{"compound": "SiSSe", "space_group": "P3m1, no. 156", "method": "r2SCAN+D3(BJ)", "hole effective mass m_h* harmonically averaged over directions [m0]": 0.542}
{"compound": "TiPdGe", "space_group": "P-62m, no. 189", "method": "PET-MAD-S 1.6 (machine-learned potential)", "formation energy per atom [eV per atom]": -0.7}